Computed values

LiAuS (Fddd) by HSE06 hybrid DFT => theoretical minimum direct band gap 2.09 eV, theoretical SOC-corrected band gap 1.76 eV
NiFe2S6 (Pnnm) by r²SCAN+rVV10 => ΔE_f -0.5 eV atom⁻¹